DFT results

With strained cells' stresses (r2SCAN+rVV10), we obtain for NaSbTe2 (R-3m, #166) (temperature: 600, carriers: holes, doping: 19) a longitudinal modulus, as AMSET was given it of 60 GPa.